Computed values

At the DFT-HSE06 level, NbOsSb (F-43m) shows a calculated least direct gap of 2.25 eV.

According to r²SCAN+U, RbMnI3 (No. 194) has a volume of 40 Å³/atom.

At the DFT-r2SCAN level, RbFeHfF7 (No. 38) shows a magnetic moment of 0.0 μB/atom.

According to DFT-PBE, cesium hexafluoroniobate (No. 63) has a calculated least direct gap of 5.65 eV.